Calculated properties

Crystal, Symmetry, System, Method, Remark, Result, experiment
VTiSi4, F222, +1.5% biaxial strain in the (001) plane, r²SCAN, -, DOS near EF (about ±0.2 eV) 0.317 states/eV per atom; total energy per atom referenced to zero strain 6.386 meV atom⁻¹; mean in-plane stress σ∥ (positive = tensile) 5.001 GPa, -
trigonal Zr2Hf2CN3, P3m1, pressurized to 4.5 GPa, r²SCAN+rVV10, -, DOS near EF (about ±0.2 eV) 0.243 states/eV per atom, -
monoclinic K2N2Cl, C2/m, "uniaxial strain ∥ [100]: +2.25%, transverse dimensions constant", v2-sregTM, -, DOS near EF (about ±0.2 eV) 0.544 states/eV per atom, -
hexagonal PdYbAs, P-62m, pressurized to 4 GPa, r²SCAN, "doubtful: the pseudopotential, basis or grid may have caused an error", DOS near EF (about ±0.2 eV) 0.474 states/eV per atom, -
trigonal ReWS2Se2, P3m1, -, LDA, -, DOS near EF (about ±0.2 eV) 0.633 states/eV per atom, -
tetragonal ZnMn, P4/mmm, -, r²SCAN-L, -, DOS near EF (about ±0.2 eV) 0.632 states/eV per atom; mean Fermi speed 4.017 10⁵ m/s; spin polarization near the Fermi level -56.04 %; max. atomic spin moment ms 3.312 μ_B, "Mn0.50Zn0.50 (alloy, β1, CsCl type, Pm-3m): ordered moment 3.4 μB (for Mn, canted, total Mn moment, neutron diffraction)"
orthorhombic Al3TaTi2, Cmmm, -, AM05, -, DOS near EF (about ±0.2 eV) 0.673 states/eV per atom, -
La2Cu2AlGa5, Amm2, -1.2% uniaxial strain along [001], HSE06, -, DOS near EF (about ±0.2 eV) 0.296 states/eV per atom; total energy per atom referenced to zero strain 0.788 meV atom⁻¹; uniaxial stress (tension positive) -1.114 GPa, -
cubic perovskite NbSrO3, -, "+1.6% (111) biaxial strain, out-of-plane dimension fixed", r²SCAN, -, DOS near EF (about ±0.2 eV) 0.253 states/eV per atom; total energy per atom referenced to zero strain 8.104 meV atom⁻¹; mean in-plane stress σ∥ (positive = tensile) 6.291 GPa, -
orthorhombic PbNb5, Cmmm, -, BEEF-vdW, -, DOS near EF (about ±0.2 eV) 0.877 states/eV per atom, -
tetragonal Zn6AgBa, P4/mmm, -, HSEsol, -, DOS near EF (about ±0.2 eV) 0.381 states/eV per atom, -
rhombohedral InAu6, R-3, pressurized to 5 GPa, AM05, -, DOS near EF (about ±0.2 eV) 0.317 states/eV per atom, -
tetragonal InCuPd2, P4/mmm, -1% isotropic strain within the (110) plane, PBEsol, -, DOS near EF (about ±0.2 eV) 0.203 states/eV per atom; mean Fermi speed 6.446 10⁵ m/s; total energy per atom referenced to zero strain 2.487 meV atom⁻¹; mean in-plane stress σ∥ (positive = tensile) -2.644 GPa, -
rhombohedral GaTa2C, R-3m, -, r²SCAN-L, -, DOS near EF (about ±0.2 eV) 0.471 states/eV per atom; mean Fermi speed 4.996 10⁵ m/s, -
tetragonal AuNiZrSi2, I-4m2, at the lattice parameters of ZrNiCuSi2, PBEsol, -, DOS near EF (about ±0.2 eV) 0.333 states/eV per atom; arithmetic mean of the Voigt and Reuss shear moduli 87.50 GPa; VRH Young's modulus 236.0 GPa; elastic tensor component C11 322.3 GPa; elastic tensor component C12 199.1 GPa; elastic tensor component C13 228.9 GPa, -
BaSrCuP2, Cmc21, +2% biaxial strain in the (001) plane, revTPSS, -, DOS near EF (about ±0.2 eV) 0.609 states/eV per atom, -
rhombohedral MnTeS2, R-3m, "+2% (0001) biaxial strain, out-of-plane dimension fixed", LDA, -, DOS near EF (about ±0.2 eV) 0.730 states/eV per atom; mean Fermi speed 3.570 10⁵ m/s; spin polarization near the Fermi level -51.39 %; max. atomic spin moment ms 1.933 μ_B; MAE per unit volume (positive for easy-axis anisotropy) -1.431 MJ/m³; atomic orbital magnetic moment (most magnetic element) 0.018 μ_B, -
ScPd2Cd, Fm-3m, -, HSE06, -, DOS near EF (about ±0.2 eV) 0.425 states/eV per atom; mean Fermi speed 8.451 10⁵ m/s, -
tetragonal GaZn2AuCa, I4mm, at the lattice parameters of SrAuZn2Ga, MGGAC, -, DOS near EF (about ±0.2 eV) 0.443 states/eV per atom, -
Ta4GaGeC2, P-6m2, -, PBEsol, -, DOS near EF (about ±0.2 eV) 0.368 states/eV per atom, -
Pt2Si3, P63/mmc, -, PBEsol, -, DOS near EF (about ±0.2 eV) 0.292 states/eV per atom, -
tetragonal ZnAuPtPd, I4/mmm, -, r²SCAN+SOC, -, DOS near EF (about ±0.2 eV) 0.341 states/eV per atom, -
Ru7Ga3, C2/m, on the lattice of Fe7Ga3, PBEsol, -, DOS near EF (about ±0.2 eV) 0.977 states/eV per atom, -
tetragonal Al2La4O, I4/mmm, sheared by +1.2% between the [110] and [001] axes, HSE06, -, DOS near EF (about ±0.2 eV) 0.512 states/eV per atom; total energy per atom referenced to zero strain 0.239 meV atom⁻¹; shear stress σs 0.208 GPa, -
cubic SnZn3S4, Pm-3m, -, PBEsol, -, DOS near EF (about ±0.2 eV) 0.180 states/eV per atom; arithmetic mean of the Voigt and Reuss shear moduli 39.93 GPa; VRH Young's modulus 103.5 GPa; elastic tensor component C11 146.0 GPa; elastic tensor component C12 53.79 GPa; elastic tensor component C44 36.26 GPa, -
Ru2CoNi2Al3, R3m, -, HSE06, "doubtful: the run may have ended in a false, metastable or unconverged electronic or spin state", DOS near EF (about ±0.2 eV) 0.356 states/eV per atom; spin polarization near the Fermi level -24.55 %; max. atomic spin moment ms 2.292 μ_B, -
cubic PtPdTa6, Pm-3, uniaxial strain ∥ [111]: -1.6%, BEEF-vdW, -, DOS near EF (about ±0.2 eV) 1.065 states/eV per atom; total energy per atom referenced to zero strain 2.784 meV atom⁻¹; uniaxial stress (tension positive) -3.144 GPa, -
cubic Cu4PtNb, F-43m, -, r²SCAN, -, DOS near EF (about ±0.2 eV) 0.565 states/eV per atom, -
trigonal Al2Zn2Te5, P-3m1, -, PBEsol+D3, -, DOS near EF (about ±0.2 eV) 0.196 states/eV per atom, -
hexagonal Ni5Lu, P6/mmm, -, BEEF-vdW, -, DOS near EF (about ±0.2 eV) 0.995 states/eV per atom; spin polarization near the Fermi level -39.16 %; max. atomic spin moment ms 0.392 μ_B, -
SrCuO2, Cmcm, at 15 GPa, PBEsol, -, DOS near EF (about ±0.2 eV) 0.163 states/eV per atom, -
tetragonal ZnFe2Ti, P4/mmm, -, r²SCAN+SOC, doubtful, DOS near EF (about ±0.2 eV) 0.667 states/eV per atom; max. atomic spin moment ms 2.379 μ_B; maximum on-site orbital magnetic moment (absolute value) 0.052 μ_B, -